Computed values

Calculations on Nb-site Ir (Ir(Nb)) in niobium trialuminide (NbAl3) in I4/mmm (rich limits from the elemental reference phases or the onset of spontaneous vacancy formation, neglecting secondary compound phases) with PBEsol on r2SCAN geometries (remark: not checked against measurements) yield a dissolution energy of Ir from bulk Ir (Nb-rich) of 0.54 eV and a dissolution energy of Ir from bulk Ir (Al-rich) of -1.16 eV.